NiHfSi2 in P4/nmm by r2SCAN -> D_calc 8.26 g/cm3, decomposition energy ΔE_d (compound minus competing phases) 89 meV atom⁻¹, cohesion energy 5.71 eV/atom, density of states at the Fermi energy 0.52 per eV per atom